First-principles data

ZnCdMgTe₂Se in C2 by GGA-PBEsol → cell volume per atom 29.5 Å^3/atom
MgCaS₂ in Cmcm by r²SCAN → cell volume per atom 22.3 Å^3/atom
Al₂NP in R3m, at 7.5 GPa by vdW-DF2 → cell volume per atom 14.9 Å^3/atom
PtSeSO₈ in Cm, (010) plane strained biaxially by -1.6% by rVV10 → cell volume per atom 13.8 Å^3/atom